First-principles data

Crystal  Space group  Functional  Remark  Mean electronic relative permittivity  Long-wavelength refractive index (mean over directions)
BaSiTe₃  C2/m  EV93  doubtful  7.317  2.705